Computed values

r2SCAN run on non-crystalline InGaZnO4, Zn atom (neighbours O at 1.91, 1.93, 2.09, 2.14 and 2.35 Å; nearest metal In at 2.96 Å; 2.59 Å from the defect) at interstitial H (charge +1; as a hydroxyl; nearest metals Zn at 2.4 Å, Zn at 2.5 Å, Zn at 2.6 Å, In at 2.7 Å and Zn at 2.9 Å) (remark: not checked against measurements; a learned potential made the glass; includes a lasting rearrangement of the glass; without the cell's charged background, about 0.2 eV higher per unit of positive charge; with the core hole its sign may differ) finished: Zn 1s binding energy shift without final-state effects, relative to the Zn average in the defect-free film = -0.31 eV, initial-state Zn 1s core-level shift (CLS) from the same atom's binding energy in the pristine structure = -0.33 eV